First-principles data

Calculations on a (001)-oriented surface of orthorhombic Al2SiO5 [#63] (9.1 Å film) with PBEsol yield an E_surf of 1.3 J/m2.